Task: estimate the DFT-r2SCAN result for P on Hf's site in monoclinic HfO2 [P21/c] (net spin 1 μB at charge 0 and 0 μB at charge -1) (remark: one charge is never the lowest (negative U); this method missed its lab check).
Answer: (0/1−) level relative to the valence band maximum 2.01 eV and (0/1−) level's depth below the conduction band minimum 2.58 eV